Computed values

* rutile GeO2 in P42/mnm: derived from HSE06 and from an estimate of the branch point (r2SCAN) shifted height of the branch point above the conduction-band bottom -0.34 eV
* zinc indium tin oxide (ZnIn2SnO6) in Ibca: derived from HSE06 and from an estimate of the branch point (r2SCAN) shifted height of the branch point above the conduction-band bottom 0.43 eV
* InSn2ON3 in R-3m: derived from HSE06 and from an estimate of the branch point (r2SCAN) shifted height of the branch point above the conduction-band bottom 0.34 eV
* PbGe15O32 in Cmmm: derived from HSE06 and from an estimate of the branch point (r2SCAN) shifted height of the branch point above the conduction-band bottom 0.01 eV
* magnesium mercury telluride (MgHgTe2) in I-42d: derived from HSE06 and from an estimate of the branch point (r2SCAN+rVV10) shifted height of the branch point above the conduction-band bottom -0.47 eV